Computed values

According to DFT-PBEsol, a neutral tin antisite on the selenium site (next to 2 Hf and 1 Sn) in a sheet of HfSn₂S₃Se₃ (pure-element reservoirs, 27-atom supercell) (remark: doubtful) has a ΔE_f of 1.5 eV. At the hybrid DFT (HSE06) level, a neutral vacancy on the titanium sublattice in TiIrSi in Pnma, #62 (pure-element reservoirs, 24-atom supercell) (remark: doubtful: it includes the strain energy of another functional's geometry) shows a ΔE_f of 3.3 eV. At the hybrid DFT (HSE06) level, a neutral vacancy on the antimony sublattice in Li₂PdSb in F4̄3m, #216 (pure-element reservoirs, 32-atom supercell) (remark: doubtful: it includes the strain energy of another functional's geometry) shows a ΔE_f of 2.4 eV. At the TM level, a neutral lead antisite on the selenium site (site 1 of 7) in Pb₅Sn₃SSe₇ in Pm, #6 (pure-element reservoirs, 32-atom supercell) (remark: doubtful: it includes the strain energy of another functional's geometry) shows a ΔE_f of 2.4 eV.